First-principles data

One N2 molecule in hydrogen-free silicon oxycarbide glass with 9 atomic percent carbon (simulated as Si$_{42}$C$_{10}$O$_{64}$) (at one supercell's bottleneck, ringed by 12 Si, 1 C and 11 O atoms and centred 2.82 Å from the nearest atom of the empty host, with a closest N–O contact of 2.90 Å) was studied in r²SCAN+rVV10 (remark: not checked against measurements; the glass is a bond-switching model; for the intact gas, which may also react with the glass; the top is approximate, as no saddle converged), where its gas permeation barrier, taken as the maximum insertion energy along the easiest path through the glass with respect to the free gas equals -0.11 eV, its energy barrier for diffusion along the easiest path through the glass (highest point minus lowest-energy site) equals 0.17 eV and its zero-point vibrational energy correction to the permeation barrier height equals 0.03 eV. One Ar atom in amorphous carbon hydrogenated to 36 at.% H (model composition C$_{96}$H$_{54}$) was studied in r²SCAN on r²SCAN+rVV10 geometries (remark: not checked against measurements; the glass is a bond-switching model), where its median E$_a$ for permeation (highest transition state on the easiest route through the glass vs. the free gas, n = 5 cells) equals 2.33 eV and its activation energy for diffusion, from the most stable site to the top of the easiest path through the glass (median of 5 cells) equals 2.06 eV. Within r²SCAN on r²SCAN+rVV10 geometries, one H2 molecule in GeS$_2$ in non-crystalline form (bottleneck geometry for a single cell: centre to nearest atom of the empty glass 2.71 Å, shortest guest–glass separation H···S 2.71 Å) (remark: not checked against measurements; a learned potential made the glass) is found to have a gas permeation barrier, taken as the maximum insertion energy along the easiest path through the glass with respect to the free gas of 0.22 eV and an energy barrier for diffusion along the easiest path through the glass (highest point minus lowest-energy site) of 0.26 eV. Within r²SCAN+rVV10, one He atom in organosilicate glass (SiCOH) with CH3/Si = 2/3 (Si$_{27}$C$_{18}$O$_{45}$H$_{54}$ model) (remark: not checked against measurements; the glass is a bond-switching model; in some cells the gas only turns or shifts at the saddle, or a lower path may be missing, or what the saddle joins is unconfirmed, or the barrier is only a lower bound for its path) is found to have a median E$_a$ for permeation (highest transition state on the easiest route through the glass vs. the free gas, n = 5 cells) of 0.08 eV, an activation energy for permeation with ZPE correction (peak of the most favourable route through the glass, measured from the free gas, median across 5 cells) of 0.11 eV, an activation energy for diffusion, from the most stable site to the top of the easiest path through the glass (median of 5 cells) of 0.12 eV and an E$_{diff}$ incl. ZPE (top of easiest path through the glass vs. lowest site, median of 5 cells) of 0.13 eV. One CO molecule in borophosphosilicate glass (Si$_{28}$B$_6$P$_4$O$_{75}$, B:P:Si = 3:2:14) (bottleneck geometry for a single cell: centre to nearest atom of the empty glass 1.85 Å, shortest guest–glass separation C···O 2.43 Å) was studied in rev-vdW-DF2 on r²SCAN+rVV10 geometries (remark: not checked against measurements; the glass is a bond-switching model; what the saddle joins is unconfirmed; the top is approximate, as no saddle converged), where its gas permeation barrier, taken as the maximum insertion energy along the easiest path through the glass with respect to the free gas equals 1.36 eV and its energy barrier for diffusion along the easiest path through the glass (highest point minus lowest-energy site) equals 1.67 eV. Within r²SCAN+rVV10, one triplet O2 molecule in hydrogenated a-SiCN containing 21 atom % H (Si$_{46}$N$_{32}$C$_{26}$H$_{28}$ supercell) (at the bottleneck in one glass model, encircled by 8 Si, 4 C and 4 N atoms, centred 1.68 Å from the closest atom of the undistorted host, tightest contact 1.87 Å from guest O to host H) (remark: not checked against measurements; the glass is a bond-switching model; the search can miss sites where the gas takes an electron or reacts; for the intact gas, which may also react with the glass) is found to have a gas permeation barrier, taken as the maximum insertion energy along the easiest path through the glass with respect to the free gas of 1.14 eV, an energy barrier for diffusion along the easiest path through the glass (highest point minus lowest-energy site) of 1.47 eV and a zero-point vibrational energy correction to the permeation barrier height of 0.04 eV. One He atom in amorphous SiO$_2$ structure of typical density obtained via bond-switching moves was studied in rev-vdW-DF2 on r²SCAN+rVV10 geometries (remark: the same calculation in r2SCAN+rVV10 missed its lab check on average over such films; the glass is a bond-switching model), where its median E$_a$ for permeation (highest transition state on the easiest route through the glass vs. the free gas, n = 5 cells) equals 0.12 eV and its activation energy for diffusion, from the most stable site to the top of the easiest path through the glass (median of 5 cells) equals 0.17 eV. One HCl molecule in organosilicate glass (SiCOH) with CH2 as a quarter of its bridges (modelled as Si32C16O48H32) (at one cell's bottleneck, centred 2.03 Å from the nearest atom of the undisturbed glass, closest contact H to O 1.89 Å) was studied in r²SCAN+rVV10 (remark: not checked against measurements; the glass is a bond-switching model; what the saddle joins is unconfirmed; the barrier is only a lower bound for its path), where its gas permeation barrier, taken as the maximum insertion energy along the easiest path through the glass with respect to the free gas equals 0.22 eV, its energy barrier for diffusion along the easiest path through the glass (highest point minus lowest-energy site) equals 0.72 eV and its zero-point vibrational energy correction to the permeation barrier height equals 0.06 eV. One NO molecule in SiOCN glass (H atomic fraction 11%, model stoichiometry Si$_{40}$O$_{40}$N$_{18}$C$_{10}$H$_{14}$) (at one cell's bottleneck, in a ring of 8 Si, 1 C, 2 N and 5 O atoms, centred 2.2 Å from the nearest atom of the undisturbed glass, closest contact O to H 2.24 Å) was studied in r²SCAN+rVV10 (remark: not checked against measurements; the glass is a bond-switching model; the search can miss sites where the gas takes an electron or reacts; the top is approximate, as no saddle converged), where its gas permeation barrier, taken as the maximum insertion energy along the easiest path through the glass with respect to the free gas equals 0.02 eV, its energy barrier for diffusion along the easiest path through the glass (highest point minus lowest-energy site) equals 0.37 eV and its zero-point vibrational energy correction to the permeation barrier height equals 0.04 eV. Within r²SCAN+rVV10, one CO2 molecule in hydrogenated a-SiCN containing 39 atom % H (Si$_{36}$N$_{22}$C$_{28}$H$_{54}$ supercell) (bottleneck geometry for a single cell: centre to nearest atom of the empty glass 1.9 Å, shortest guest–glass separation C···H 2.02 Å) (remark: not checked against measurements; the glass is a bond-switching model; for the intact gas, which may also react with the glass) is found to have a gas permeation barrier, taken as the maximum insertion energy along the easiest path through the glass with respect to the free gas of 0.13 eV, an energy barrier for diffusion along the easiest path through the glass (highest point minus lowest-energy site) of 0.50 eV and a zero-point vibrational energy correction to the permeation barrier height of 0.03 eV. One He atom in SiBCN glass (H atomic fraction 8%, model stoichiometry Si$_{28}$B$_{24}$N$_{54}$C$_8$H$_{10}$) (at the bottleneck in one glass model, encircled by 5 Si, 2 B and 7 N atoms, centred 1.64 Å from the closest atom of the undistorted host, tightest contact 1.75 Å from guest He to host H) was studied in rev-vdW-DF2 on r²SCAN+rVV10 geometries (remark: not checked against measurements; the glass is a bond-switching model), where its gas permeation barrier, taken as the maximum insertion energy along the easiest path through the glass with respect to the free gas equals 0.31 eV and its energy barrier for diffusion along the easiest path through the glass (highest point minus lowest-energy site) equals 0.37 eV. One He atom in HfSiO$_4$ in non-crystalline form was studied in r²SCAN+rVV10 (remark: not checked against measurements; a learned potential made the glass), where its median E$_a$ for permeation (highest transition state on the easiest route through the glass vs. the free gas, n = 5 cells) equals 0.47 eV, its activation energy for permeation with ZPE correction (peak of the most favourable route through the glass, measured from the free gas, median across 5 cells) equals 0.52 eV, its activation energy for diffusion, from the most stable site to the top of the easiest path through the glass (median of 5 cells) equals 0.50 eV and its E$_{diff}$ incl. ZPE (top of easiest path through the glass vs. lowest site, median of 5 cells) equals 0.53 eV. One Xe atom in OSG (SiCOH) with one methyl group per three Si atoms (modeled as Si$_{30}$C$_{10}$O$_{55}$H$_{30}$) (bottleneck geometry for a single cell: centre to nearest atom of the empty glass 1.5 Å, shortest guest–glass separation Xe···H 2.81 Å) was studied in PBE0-D3(BJ) on r²SCAN+rVV10 geometries (remark: not checked against measurements; the glass is a bond-switching model), where its gas permeation barrier, taken as the maximum insertion energy along the easiest path through the glass with respect to the free gas equals 1.06 eV and its energy barrier for diffusion along the easiest path through the glass (highest point minus lowest-energy site) equals 1.36 eV. Within PBE0-D3(BJ) on r²SCAN+rVV10 geometries, one Ar atom in Al$_2$SiO$_5$ in non-crystalline form (at one supercell's bottleneck, ringed by 3 Al, 3 Si and 6 O atoms and centred 1.62 Å from the nearest atom of the empty host, with a closest Ar–O contact of 2.43 Å) (remark: not checked against measurements; a learned potential made the glass; bonds of the glass change) is found to have a gas permeation barrier, taken as the maximum insertion energy along the easiest path through the glass with respect to the free gas of 2.89 eV and an energy barrier for diffusion along the easiest path through the glass (highest point minus lowest-energy site) of 3.06 eV. Within PBE0-D3(BJ) on r²SCAN+rVV10 geometries, one HCl molecule in phosphorus-doped oxide (PSG) with 1 P per 8 Si (Si$_{32}$P$_4$O$_{74}$ cell) (bottleneck of one cell, ring = 8 Si + 8 O, d(bottleneck center–nearest atom) = 2.17 Å in the unperturbed host, guest–host d$_{min}$ = 2.29 Å for H···O) (remark: not checked against measurements; the glass is a bond-switching model; for the intact gas, which may also react with the glass) is found to have a gas permeation barrier, taken as the maximum insertion energy along the easiest path through the glass with respect to the free gas of 1.13 eV and an energy barrier for diffusion along the easiest path through the glass (highest point minus lowest-energy site) of 1.58 eV. One NH3 molecule in amorphous SiO$_2$ containing one OH for every six silicon atoms (simulated as Si$_{36}$O$_{75}$H$_6$) (bottleneck of one cell, ring = 9 Si + 9 O, d(bottleneck center–nearest atom) = 1.73 Å in the unperturbed host, guest–host d$_{min}$ = 1.88 Å for H···O) was studied in r²SCAN+rVV10 (remark: not checked against measurements; the glass is a bond-switching model), where its gas permeation barrier, taken as the maximum insertion energy along the easiest path through the glass with respect to the free gas equals 0.23 eV, its energy barrier for diffusion along the easiest path through the glass (highest point minus lowest-energy site) equals 1.02 eV and its zero-point vibrational energy correction to the permeation barrier height equals 0.17 eV. Within r²SCAN on r²SCAN+rVV10 geometries, one CH4 molecule in hydrogenated amorphous silicon, with 10% H (modelled as H12Si108) (at one cell's bottleneck, centred 1 Å from the nearest atom of the undisturbed glass, closest contact H to Si 2.10 Å) (remark: not checked against measurements; a learned potential made the glass; bonds of the glass change; what the saddle joins is unconfirmed; the barrier is only a lower bound for its path; one of the path's saddles is unconfirmed, so the barrier may be too low; a lower path may be missing) is found to have a gas permeation barrier, taken as the maximum insertion energy along the easiest path through the glass with respect to the free gas of 5.15 eV and an energy barrier for diffusion along the easiest path through the glass (highest point minus lowest-energy site) of 5.17 eV. Within r²SCAN on r²SCAN+rVV10 geometries, one Kr atom in Si$_2$N$_2$O in non-crystalline form (remark: not checked against measurements; a learned potential made the glass) is found to have a median E$_a$ for permeation (highest transition state on the easiest route through the glass vs. the free gas, n = 5 cells) of 6.80 eV. Within PBE0-D3(BJ) on r²SCAN+rVV10 geometries, one He atom in Ta$_2$O$_5$ in non-crystalline form (bottleneck of one cell, ring = 5 Ta + 5 O, d(bottleneck center–nearest atom) = 1.8 Å in the unperturbed host, guest–host d$_{min}$ = 2.06 Å for He···O) (remark: not checked against measurements; a learned potential made the glass; the barrier is only a lower bound for its path) is found to have a gas permeation barrier, taken as the maximum insertion energy along the easiest path through the glass with respect to the free gas of 1.12 eV and an energy barrier for diffusion along the easiest path through the glass (highest point minus lowest-energy site) of 1.08 eV. Within PBE0-D3(BJ) on r²SCAN+rVV10 geometries, one H2 molecule in amorphous ZrO2 (at one cell's bottleneck, in a ring of 4 Zr and 4 O atoms, centred 0.8 Å from the nearest atom of the undisturbed glass, closest contact H to O 1.92 Å) (remark: not checked against measurements; a learned potential made the glass; bonds of the glass change; for the intact gas, which may also react with the glass) is found to have a gas permeation barrier, taken as the maximum insertion energy along the easiest path through the glass with respect to the free gas of 1.98 eV and an energy barrier for diffusion along the easiest path through the glass (highest point minus lowest-energy site) of 1.99 eV. Within r²SCAN on r²SCAN+rVV10 geometries, one Kr atom in AlN in non-crystalline form (remark: not checked against measurements; a learned potential made the glass; in some cells a lower path may be missing, or the gas only turns or shifts at the saddle) is found to have a median E$_a$ for permeation (highest transition state on the easiest route through the glass vs. the free gas, n = 5 cells) of 9.42 eV and an activation energy for diffusion, from the most stable site to the top of the easiest path through the glass (median of 5 cells) of 5.62 eV. Within r²SCAN+rVV10, one H2O molecule in a-SiC:H with 42 at.% H (modeled as Si$_{40}$C$_{44}$H$_{60}$) (remark: not checked against measurements; the glass is a bond-switching model; in some cells a lower path may be missing, or what the saddle joins is unconfirmed, or the barrier is only a lower bound for its path) is found to have a median E$_a$ for permeation (highest transition state on the easiest route through the glass vs. the free gas, n = 5 cells) of 0.95 eV, an activation energy for permeation with ZPE correction (peak of the most favourable route through the glass, measured from the free gas, median across 5 cells) of 1.06 eV, an activation energy for diffusion, from the most stable site to the top of the easiest path through the glass (median of 5 cells) of 1.43 eV and an E$_{diff}$ incl. ZPE (top of easiest path through the glass vs. lowest site, median of 5 cells) of 1.50 eV. Within r²SCAN+rVV10, one H2 molecule in sp²-bonded amorphous BN (bottleneck geometry for a single cell: centre to nearest atom of the empty glass 1.6 Å, shortest guest–glass separation H···N 1.50 Å) (remark: not checked against measurements; the glass is a bond-switching model; for the intact gas, which may also react with the glass; the gas reacts beyond the saddle) is found to have a gas permeation barrier, taken as the maximum insertion energy along the easiest path through the glass with respect to the free gas of 2.21 eV, an energy barrier for diffusion along the easiest path through the glass (highest point minus lowest-energy site) of 2.38 eV and a zero-point vibrational energy correction to the permeation barrier height of 0.19 eV. Within PBE0-D3(BJ) on r²SCAN+rVV10 geometries, one H2 molecule in glassy SiO_x at x = 1.5 (Si$_{44}$O$_{66}$ structural model) (bottleneck of one cell, ring = 10 Si + 9 O, d(bottleneck center–nearest atom) = 2.51 Å in the unperturbed host, guest–host d$_{min}$ = 2.22 Å for H···O) (remark: not checked against measurements; the glass is a bond-switching model) is found to have a gas permeation barrier, taken as the maximum insertion energy along the easiest path through the glass with respect to the free gas of 0.00 eV and an energy barrier for diffusion along the easiest path through the glass (highest point minus lowest-energy site) of 0.15 eV.